Compound & Space group & Functional & Density of states within about 0.2 eV of the Fermi level [states/eV per atom] & Mean Fermi velocity [10⁵ m/s] \\
\hline
NbC & No. 216 & DFT-PBE & 0.501 & 5.296 \\